Calculated properties

Calculations on the (10-11) hexagonal zirconium monoxide surface (7.8 Å film) with LDA yield a workfunction of 3.6 eV. With PBEsol, we obtain for the (010) NbAgCs2S4 surface [Fddd, orthorhombic] (14.1 Å film) an ionization potential (IP) of 4.7 eV. With DD-r2SCANH, we obtain for Ca substituting for Ba in BaHOI [Pnma] (1 in 8) a theoretical largest energy gap near the Fermi level of 6.339 eV and a theoretical ε(lowest unoccupied) − ε(highest occupied) of 6.339 eV. Calculations on the (001) PoSe3 surface [Im-3m, cubic] (17.6 Å film) with r2SCAN+SOC yield a density of states within about 0.2 eV of the Fermi energy of 0.511 states/eV per atom.